* Al2CdGa2Sb6Si [I-42d]: r2SCAN+rVV10 hydrogenic donor ionization energy ED 4.5 meV, orbit radius of a donor electron in the hydrogenic model 111.5 angstrom, effective static dielectric constant seen by a point charge 14.5
* AgAs3Ga4Se2 [I-4m2]: r2SCAN+rVV10 hydrogenic donor ionization energy ED 5.8 meV, orbit radius of a donor electron in the hydrogenic model 99.3 angstrom, effective static dielectric constant seen by a point charge 12.4
* spinel N4Zr3: DFT (r2SCAN) hydrogenic donor ionization energy ED 0.8 meV, orbit radius of a donor electron in the hydrogenic model 103.5 angstrom, effective static dielectric constant seen by a point charge 88.4
* MgSe [Cmcm]: DFT (r2SCAN) hydrogenic donor ionization energy ED 25.1 meV, orbit radius of a donor electron in the hydrogenic model 19.2 angstrom, effective static dielectric constant seen by a point charge 14.7
* Hg8Mg2S9Se [P-4]: r2SCAN+rVV10 hydrogenic donor ionization energy ED 3.5 meV, orbit radius of a donor electron in the hydrogenic model 119.5 angstrom, effective static dielectric constant seen by a point charge 17.4
* Cd2Hg2MgSe5 [I-4m2]: r2SCAN+rVV10 hydrogenic donor ionization energy ED 5.5 meV, orbit radius of a donor electron in the hydrogenic model 97.4 angstrom, effective static dielectric constant seen by a point charge 13.5
* AlSbSe2Zn2 [C222]: DFT (r2SCAN) hydrogenic donor ionization energy ED 16.7 meV, orbit radius of a donor electron in the hydrogenic model 39.1 angstrom, effective static dielectric constant seen by a point charge 11.0
* CaGa2O4 [P21/m]: DFT (r2SCAN) hydrogenic donor ionization energy ED 40.29 meV, orbit radius of a donor electron in the hydrogenic model 14.2 angstrom, effective static dielectric constant seen by a point charge 12.5
* BaO4SiSr [P212121]: DFT (PBEsol) hydrogenic donor ionization energy ED 45.43 meV, orbit radius of a donor electron in the hydrogenic model 11.2 angstrom, effective static dielectric constant seen by a point charge 14.4
* B2N8Zn9 [P213]: DFT (r2SCAN) hydrogenic donor ionization energy ED 8.7 meV, orbit radius of a donor electron in the hydrogenic model 43.3 angstrom, effective static dielectric constant seen by a point charge 19.2
* Ba3Ga3O14SbSn2 [P321]: DFT (r2SCAN) hydrogenic donor ionization energy ED 56.6 meV, orbit radius of a donor electron in the hydrogenic model 11.2 angstrom, effective static dielectric constant seen by a point charge 11.7
* BeGeAs2 [I-42d]: DFT (r2SCAN) hydrogenic donor ionization energy ED 30.6 meV, orbit radius of a donor electron in the hydrogenic model 19.2 angstrom, effective static dielectric constant seen by a point charge 12.2